Simulation summary

Ir$_2$SrAs$_2$ in I4/mmm
functional: HISS
lowest zone-center optical phonon frequency (negative if imaginary): 89.64 cm^-1

La$_2$PSe in P4/mmm, on the lattice of La2AsSe
functional: LDA
density of states N(E) averaged over approximately E$_F$ ± 0.2 eV: 0.339 states/eV per atom
Fermi velocity averaged over the Fermi surface: 7.609 10⁵ m/s